Relaxed structures from a DFT study of interstitial H in amorphous Ga-Sn-Zn oxide (Ga:Sn:Zn = 1:2:4)

They can include metastable forms and reference structures, such as a clean host or a free molecule. Learned potentials proposed many of the starting structures, and made any amorphous part.

A periodic cell (Ga10HO95Sn20Zn40, charge -1), relaxed in HSE06:
166
Lattice="12.7109 0 0 0 12.7109 0 0 0 12.7109" pbc="T T T"
Zn 1.859 3.289 0.035
O 9.532 0.486 0.166
O 1.746 11.435 0.218
H 6.65 0.131 0.287
Zn 11.44 0.474 0.306
O 12.569 3.628 0.346
O 4.355 7.61 0.442
Ga 3.418 9.26 0.417
Zn 4.866 1.406 0.499
O 1.35 6.146 0.469
O 11.493 11.112 0.481
O 7.133 12.055 0.586
Ga 1.981 0.373 0.973
Zn 3.181 5.951 0.991
O 9.832 8.356 1.148
O 5.772 3.033 1.186
O 0.22 0.874 1.302
O 11.224 6.04 1.281
O 8.557 4.389 1.37
Sn 0.331 10.145 1.354
O 1.893 8.963 1.488
Ga 10.131 10.112 1.487
O 6.603 6.635 1.6
Sn 0.24 5.067 1.745
Zn 8.44 7.157 1.687
Sn 5.654 11.007 1.653
O 4.597 12.675 1.745
Zn 8.656 0.108 1.852
O 2.027 3.995 1.892
O 6.793 9.355 1.86
O 4.19 9.701 2.258
Sn 5.279 7.903 2.425
Sn 7.276 3.305 2.471
Ga 9.976 4.919 2.582
O 11.644 9.456 2.607
O 2.286 0.972 2.688
O 7.523 1.367 2.728
O 9.168 11.141 2.741
O 3.823 6.494 2.807
O 1.028 11.3 2.859
O 11.602 4.221 3.061
Zn 11.602 7.603 3.214
Sn 0.303 0.523 3.301
Ga 2.302 2.906 3.347
O 0.626 6.442 3.28
O 9.594 6.599 3.316
O 11.002 0.535 3.415
Zn 2.515 9.966 3.39
Zn 7.647 9.893 3.543
Zn 3.931 0.386 3.552
O 9.027 3.576 3.734
O 6.28 11.43 3.659
O 4.009 2.337 3.958
O 0.69 2.387 4.038
O 6.385 4.02 4.155
Zn 9.933 1.939 4.322
Sn 2.393 6.499 4.268
O 5.839 8.495 4.291
Zn 6.877 0.435 4.363
Zn 9.939 11.891 4.431
O 2.608 4.493 4.496
O 3.52 11.446 4.563
O 2.897 8.448 4.65
Zn 12.226 3.638 4.809
Sn 4.529 3.978 4.979
Zn 9.416 7.563 5.068
O 8.634 9.41 5.077
Zn 5.206 10.411 5.067
O 0.785 0.029 5.212
O 8.636 0.698 5.221
Zn 8.076 4.389 5.222
O 11.366 7.987 5.226
Zn 6.043 7.038 5.529
O 4.503 5.899 5.633
O 7.952 6.213 5.684
O 11.162 2.112 5.881
O 1.007 9.987 5.929
O 6.1 1.237 6.049
Zn 11.756 9.771 5.964
O 1.441 6.818 6.101
Sn 2.234 11.652 6.127
O 10.896 11.659 6.096
Zn 12.178 6.592 6.285
O 11.993 4.674 6.396
Sn 2.306 8.573 6.63
Sn 12.29 0.663 6.692
Ga 7.864 9.368 6.741
O 4.256 3.442 6.837
O 8.795 3.378 6.754
O 6.235 10.469 6.756
Sn 7.861 1.653 6.925
O 3.408 0.301 7.119
O 3.417 10.282 7.095
Zn 10.661 3.443 7.295
O 9.31 7.918 7.276
O 6.688 7.955 7.256
O 0.721 2.07 7.554
Zn 3.888 5.608 7.555
Sn 4.788 1.701 7.657
Sn 8.036 6.473 7.7
O 0.965 12.092 7.724
Zn 0.598 3.933 7.782
O 3.734 7.639 7.781
Zn 5.156 9.036 7.787
O 8.42 0.167 8.036
O 6.505 5.332 7.981
O 11.327 10.001 8.013
Sn 9.999 11.576 8.073
O 8.508 10.284 8.191
O 11.186 0.46 8.338
O 6.57 2.543 8.321
O 11.784 6.867 8.329
O 1.893 5.167 8.41
Zn 6.945 11.567 8.426
Zn 2.019 1.034 8.483
O 1.422 8.768 8.512
Zn 0.416 10.418 8.583
Zn 10.496 8.412 8.732
Zn 3.974 11.504 8.702
O 5.496 0.143 8.924
Zn 0.924 6.864 8.851
O 11.542 3.927 9.077
O 9.076 5.653 9.136
O 3.481 2.096 9.224
O 4.374 5.034 9.41
Ga 10.857 5.65 9.376
Sn 6.196 4.231 9.529
O 4.616 9.757 9.557
Zn 3.095 8.409 9.674
Zn 11.809 0.104 10.128
O 2.717 12.186 10.081
O 10.117 11.61 10.223
Sn 2.643 4.869 10.317
O 2.112 6.812 10.472
O 0.101 11.104 10.451
O 6.963 11.168 10.478
Ga 6.061 0.945 10.669
O 10.309 8.451 10.681
O 7.912 0.933 10.847
O 5.826 2.814 10.831
O 1.22 3.566 10.778
Zn 3.57 1.079 10.866
Ga 5.748 9.907 11.017
O 11.63 5.815 11.065
Ga 1.817 11.018 11.147
Sn 11.895 3.649 11.204
O 6.663 8.355 11.198
O 11.545 1.587 11.267
Zn 11.221 10.13 11.324
O 9.854 3.722 11.416
O 6.634 5.215 11.373
O 2.458 9.293 11.434
Zn 9.402 1.945 11.5
Sn 8.548 11.865 11.503
Zn 8.503 8.584 11.573
Zn 8.491 4.88 12.08
Zn 1.255 7.658 12.052
O 3.502 4.592 12.163
Zn 5.349 4.025 12.329
O 8.899 6.714 12.293
Zn 6.136 6.92 12.347
Sn 10.854 7.229 12.41
O 12.348 8.649 12.444
O 9.083 10.271 12.468
O 4.814 10.429 12.531
O 2.872 1.581 12.62

A periodic cell (Ga10HO95Sn20Zn40, charge -1), relaxed in r2SCAN:
166
Lattice="12.7109 0 0 0 12.7109 0 0 0 12.7109" pbc="T T T"
O 9.528 0.568 0.212
Zn 1.91 3.215 0.154
Zn 11.439 0.464 0.346
O 12.661 3.636 0.338
O 1.79 11.346 0.292
Ga 3.381 9.298 0.438
O 1.369 6.143 0.483
O 4.342 7.628 0.456
O 11.456 11.1 0.499
O 7.033 12.268 0.594
Zn 5.831 1.179 0.819
Ga 2.139 0.317 0.989
Zn 3.185 5.982 1.012
O 9.778 8.371 1.08
O 5.912 3.063 1.212
O 0.289 0.807 1.261
O 11.254 6.038 1.293
O 8.634 4.472 1.423
Sn 0.304 10.102 1.38
O 1.882 8.905 1.545
Ga 10.084 10.115 1.498
Sn 5.681 11.046 1.574
O 6.621 6.634 1.693
Zn 8.447 7.152 1.707
O 4.525 12.699 1.696
Zn 8.581 0.089 1.849
Sn 0.277 5.072 1.78
O 6.793 9.36 1.82
O 2.057 3.99 1.965
O 4.192 9.732 2.244
Sn 5.271 7.928 2.424
Sn 7.353 3.413 2.534
Ga 10.046 4.968 2.605
O 11.581 9.439 2.63
O 2.29 0.956 2.725
O 7.47 1.42 2.703
O 3.819 6.491 2.832
O 9.119 11.138 2.751
O 1.011 11.243 2.896
O 11.635 4.195 3.075
Sn 0.291 0.488 3.263
O 0.638 6.455 3.319
O 9.656 6.644 3.333
Zn 11.644 7.612 3.28
O 10.969 0.493 3.373
Ga 2.294 2.877 3.414
Zn 2.507 9.918 3.379
Zn 7.622 9.867 3.532
Zn 3.953 0.375 3.562
O 6.262 11.436 3.615
O 9.064 3.595 3.801
O 4.038 2.344 3.956
O 0.665 2.348 4.075
Zn 9.908 1.893 4.237
O 6.42 4.082 4.198
Zn 6.837 0.429 4.301
Sn 2.411 6.492 4.336
O 5.867 8.527 4.278
Zn 9.912 11.832 4.421
O 3.494 11.391 4.525
O 2.588 4.47 4.575
O 2.926 8.461 4.717
Zn 12.182 3.581 4.848
Sn 4.542 4.005 4.971
Zn 5.162 10.37 4.97
Zn 9.439 7.538 5.089
O 8.65 9.394 5.057
O 8.606 0.653 5.174
O 0.622 12.645 5.185
Zn 8.086 4.335 5.315
O 11.371 7.992 5.271
Zn 6.098 7.031 5.448
O 4.527 5.945 5.615
O 7.965 6.185 5.679
O 11.008 2.085 5.864
O 6.088 1.235 5.961
Zn 11.701 9.765 6.008
O 0.952 9.952 5.983
O 1.404 6.809 6.14
Sn 2.164 11.638 6.062
O 10.794 11.606 6.125
Zn 12.149 6.579 6.327
O 11.863 4.668 6.39
O 3.195 0.584 6.649
O 6.205 10.384 6.639
Sn 12.12 0.593 6.655
Sn 2.274 8.554 6.697
Ga 7.87 9.295 6.715
Sn 7.844 1.542 6.895
O 8.667 3.338 6.902
O 4.468 3.493 6.856
O 6.655 7.915 7.232
O 3.341 10.352 7.176
Zn 10.589 3.391 7.322
O 9.298 7.885 7.274
O 0.486 2.123 7.43
Sn 4.702 1.616 7.49
Zn 4.384 5.655 7.636
Sn 7.996 6.437 7.712
Zn 5.131 9.036 7.741
O 0.926 12.126 7.716
Zn 0.49 3.973 7.775
O 3.753 7.622 7.819
O 8.279 0.021 8.024
O 6.433 5.304 8.017
Zn 1.937 1.167 8.092
O 11.289 9.983 8.077
Zn 6.79 11.407 8.247
Sn 9.898 11.495 8.192
O 11.743 6.853 8.35
O 8.394 10.171 8.256
O 11.066 0.428 8.356
O 6.475 2.094 8.513
O 1.728 5.149 8.509
O 1.403 8.762 8.585
Zn 0.403 10.436 8.605
O 5.247 12.608 8.668
Zn 10.458 8.37 8.77
Zn 3.751 11.353 8.867
O 3.37 2.063 9.025
Zn 0.866 6.864 8.954
O 11.483 3.891 9.097
O 9.033 5.664 9.189
Ga 10.823 5.622 9.403
O 4.418 4.926 9.486
O 4.621 9.684 9.562
Sn 6.375 4.18 9.71
Zn 3.113 8.341 9.725
Ga 6.303 0.812 10.012
Zn 11.735 0.089 10.142
O 2.628 12.2 10.17
Sn 2.634 4.815 10.294
O 10.007 11.619 10.301
O 2.145 6.779 10.525
O 0.033 11.102 10.479
O 6.785 11.438 10.465
Zn 2.512 1.449 10.599
O 1.301 3.312 10.716
O 10.303 8.477 10.714
O 7.974 1.047 10.777
O 11.717 5.813 11.041
Ga 5.739 9.976 11.007
Sn 11.941 3.619 11.209
O 6.684 8.449 11.245
Ga 1.745 10.999 11.203
O 11.547 1.576 11.282
O 2.432 9.275 11.444
Zn 11.142 10.17 11.352
O 5.357 1.449 11.517
Zn 9.434 2.007 11.513
O 9.91 3.781 11.505
Sn 8.403 11.986 11.641
H 4.418 1.226 11.657
O 6.53 5.236 11.72
Zn 8.518 8.603 11.682
Zn 8.443 4.857 12.13
Zn 1.262 7.653 12.072
O 3.427 4.508 12.196
O 8.918 6.685 12.252
Zn 6.129 6.999 12.406
Sn 10.871 7.207 12.4
O 2.764 1.502 12.466
Zn 5.236 4.041 12.483
O 12.36 8.647 12.473
O 8.98 10.343 12.519
O 4.769 10.462 12.498

A periodic cell (Ga10HO95Sn20Zn40, charge -1), relaxed in HSE06:
166
Lattice="12.7109 0 0 0 12.7109 0 0 0 12.7109" pbc="T T T"
Zn 1.812 3.287 0.079
O 9.502 0.573 0.215
O 1.735 11.453 0.253
Zn 11.408 0.508 0.357
O 12.529 3.663 0.401
O 4.331 7.693 0.424
Ga 3.406 9.369 0.394
O 1.308 6.176 0.469
O 11.452 11.145 0.514
O 7.034 12.259 0.569
Zn 5.785 1.179 0.776
Ga 2.007 0.426 0.955
Zn 3.126 6.046 0.996
O 5.998 3.043 1.087
O 9.767 8.397 1.123
O 0.213 0.873 1.322
O 11.235 6.105 1.339
O 8.614 4.482 1.431
Sn 0.301 10.173 1.372
O 1.878 8.984 1.461
Ga 10.1 10.136 1.513
O 6.575 6.656 1.641
Sn 5.711 11.055 1.589
Zn 8.428 7.138 1.707
O 4.593 12.702 1.73
Zn 8.558 0.071 1.84
Sn 0.241 5.1 1.782
O 6.784 9.366 1.814
O 2.006 4.018 1.93
O 4.191 9.767 2.205
Sn 5.249 7.95 2.387
Sn 7.364 3.376 2.506
Ga 10.025 4.968 2.621
O 11.608 9.468 2.62
O 2.27 0.985 2.699
O 7.447 1.406 2.69
O 3.79 6.543 2.798
O 9.132 11.147 2.772
O 1.008 11.286 2.892
O 11.628 4.26 3.123
Sn 0.297 0.523 3.305
O 0.64 6.492 3.287
O 9.576 6.617 3.347
Zn 11.626 7.635 3.265
O 10.996 0.513 3.416
Ga 2.288 2.915 3.37
Zn 2.511 9.966 3.365
Zn 3.918 0.389 3.53
Zn 7.633 9.854 3.536
O 6.285 11.409 3.625
O 9.06 3.558 3.777
O 4.014 2.37 3.932
O 0.689 2.38 4.088
O 6.398 4.056 4.133
O 5.839 8.498 4.241
Zn 6.857 0.413 4.293
Zn 9.953 1.906 4.302
Sn 2.389 6.523 4.294
Zn 9.95 11.86 4.435
O 2.615 4.519 4.522
O 3.489 11.424 4.534
O 2.912 8.474 4.68
Zn 12.217 3.614 4.87
Sn 4.537 4.002 4.961
Zn 5.151 10.354 4.954
Zn 9.431 7.474 5.117
O 8.618 9.3 5.054
O 8.622 0.659 5.176
O 0.654 12.691 5.216
Zn 8.062 4.295 5.275
O 11.359 7.966 5.271
Zn 6.122 7.019 5.418
O 4.574 5.915 5.622
O 7.936 6.111 5.737
O 6.095 1.214 5.942
O 11.087 2.086 5.912
O 0.96 9.969 5.937
Zn 11.711 9.754 6.003
O 1.405 6.835 6.094
O 10.819 11.606 6.141
Sn 2.165 11.65 6.078
Zn 12.16 6.565 6.344
O 11.895 4.655 6.435
O 6.208 10.29 6.612
Sn 12.197 0.619 6.723
Sn 2.262 8.572 6.655
Ga 7.876 9.199 6.72
O 3.188 0.528 6.786
O 4.468 3.455 6.826
Sn 7.847 1.526 6.877
O 8.684 3.302 6.851
O 3.346 10.332 7.122
Zn 10.587 3.403 7.338
O 6.636 7.838 7.253
O 9.241 7.807 7.298
Sn 4.719 1.597 7.471
O 0.569 2.062 7.615
Zn 4.356 5.699 7.618
Zn 5.13 8.982 7.731
O 0.922 12.087 7.725
Sn 7.94 6.352 7.76
O 3.71 7.641 7.783
Zn 0.481 3.926 7.877
O 8.297 0.015 8.01
O 11.27 9.962 8.075
Zn 6.832 11.357 8.142
O 6.394 5.236 8.158
O 8.434 10.16 8.193
Sn 9.919 11.493 8.165
O 11.066 0.42 8.355
Zn 1.986 1.061 8.368
O 11.693 6.873 8.357
O 6.53 2.06 8.456
O 1.649 5.216 8.537
O 1.393 8.792 8.535
Zn 0.365 10.433 8.616
O 5.326 12.556 8.581
Zn 10.391 8.376 8.772
Zn 3.811 11.326 8.784
Zn 0.812 6.933 8.94
O 3.524 2.034 9.09
O 11.434 3.909 9.127
O 9.01 5.664 9.229
Ga 10.795 5.642 9.416
O 4.266 5.101 9.49
O 4.642 9.667 9.542
Zn 3.074 8.395 9.702
Sn 6.049 4.125 9.804
Ga 6.441 0.746 9.868
O 2.682 12.19 10.085
Zn 11.707 0.138 10.153
Sn 2.52 4.964 10.346
O 10.006 11.624 10.286
O 6.867 11.385 10.424
O 2.055 6.904 10.542
O 0.032 11.151 10.471
O 10.286 8.49 10.728
O 7.995 1.042 10.775
Zn 3.362 1.238 10.8
O 1.178 3.578 10.813
Ga 5.77 9.97 10.97
O 11.631 5.849 11.078
O 6.703 8.458 11.228
Ga 1.743 11.078 11.174
O 11.517 1.622 11.3
Sn 11.876 3.688 11.255
O 5.26 0.788 11.403
O 2.441 9.37 11.428
Zn 11.143 10.19 11.354
Zn 9.446 2.009 11.516
O 9.85 3.796 11.505
O 6.525 5.275 11.642
Sn 8.425 11.984 11.635
H 5.151 12.558 11.616
Zn 8.522 8.634 11.701
Zn 8.424 4.906 12.113
Zn 1.246 7.755 12.135
O 3.422 4.627 12.203
O 8.9 6.723 12.312
Zn 6.123 7.033 12.377
Sn 10.849 7.248 12.432
O 2.704 1.606 12.509
O 12.314 8.702 12.485
O 9.006 10.365 12.529
O 4.812 10.544 12.455
Zn 5.212 4.178 12.551
